Simulation summary

Crystal, Case, Functional, Bader charge on the reacting S atom in the transition state [e], Bader charge on the reacting H atom in the transition state [e]
(2×1) oxygen-covered W(110) surface at half-monolayer coverage in threefold sites, "reaction H2S → SH* + H* (dissociative adsorption), 1.13 nm² supercell", r2SCAN+rVV10, -0.11, 0.02